First-principles data

| Crystal | System | Functional | Remark | Mean polar displacement of Ti along a [Å] | Mean polar displacement of Ti along b [Å] | Mean polar displacement of Ti along c [Å] |
|---|---|---|---|---|---|---|
| CaTiO3-based perovskite alloy with 4 Na on the Ca sublattice and 4 Nb on the Ti sublattice per 8 formula units | one quasi-random cell, stress-free, space group P1, pseudocubic axes a ≤ b ≤ c | r2SCAN+rVV10 | not checked against measurements; the perovskite cell's tilts and polarity may come from its cation order; includes local shifts around the defects | 0.002 | 0.022 | 0.110 |
| (In, F) co-doped rutile TiO2 with 1 In replacing Ti and 1 F replacing O in 16 formula units | lowest arrangement found, stress-free, space group Cm, the ideal rutile cell's axes a ≤ b | PBEsol | not checked against measurements; functionals disagree on how polar it is; undoped rutile TiO2 comes out much too soft; includes local shifts around the defects | 0.033 | 0.033 | 0.031 |
| rutile TiO2 supercell (16 formula units) with 3 V and 1 Li substituting for Ti atoms | lowest arrangement found, stress-free, space group P1, the ideal rutile cell's axes a ≤ b | PBEsol | not checked against measurements; functionals disagree on whether it's polar; undoped rutile TiO2 comes out much too soft; includes local shifts around the defects | 0.004 | 0.010 | 0.053 |